## hexagonal radium platinum phosphide RaPtP (P-6m2)
r2SCAN results
enthalpy of formation: -1.04 eV/atom

## LaIr2Si2 (I4/mmm)
r2SCAN results
enthalpy of formation: -1.12 eV/atom

## trigonal V₆O₂N (P-31m)
r2SCAN results
enthalpy of formation: -1.29 eV/atom

## tetragonal Cu₂Ge₅Te₄Se₈ (I-4)
r2SCAN results
enthalpy of formation: -0.20 eV/atom

## monoclinic thallium cadmium chloride Tl₂CdCl₄ (P2₁/m)
r2SCAN+rVV10 results
enthalpy of formation: -1.26 eV/atom

## MoIr3 (P63/mmc)
r2SCAN results
enthalpy of formation: -0.36 eV/atom

## monoclinic Ba₃Ca₂Si₂N₆ (C2/c)
r2SCAN results
enthalpy of formation: -1.23 eV/atom

## hexagonal BaGeSi₃O₉ (P6₃)
r2SCAN results
enthalpy of formation: -2.83 eV/atom

## tetragonal intermetallic LaTiNb₃ (P4/nmm), NM calculation
PBE results
enthalpy of formation: 0.09 eV/atom

## hexagonal intermetallic YCuSn (P6₃mc)
r2SCAN results
enthalpy of formation: -0.67 eV/atom

## trigonal intermetallic BaErCu₃Zn (P3m1)
r2SCAN results
enthalpy of formation: -0.19 eV/atom

## HgCd2F6 (Immm)
r2SCAN+rVV10 results
enthalpy of formation: -2.24 eV/atom

## tetragonal BaGa₂SiTe₆ (I422)
r2SCAN+rVV10 results
enthalpy of formation: -0.65 eV/atom

## tetragonal Sr₄NTe₂F (P4mm)
r2SCAN+rVV10 results
enthalpy of formation: -2.03 eV/atom

## CrB-type ThRh
r2SCAN+rVV10 results
enthalpy of formation: -0.97 eV/atom
expt.: formation enthalpy -232.6 kJ/mol (orthorhombic, 298 K)

## cubic lithium yttrium platinum antimonide LiYPtSb (F-43m)
r2SCAN results
enthalpy of formation: -0.81 eV/atom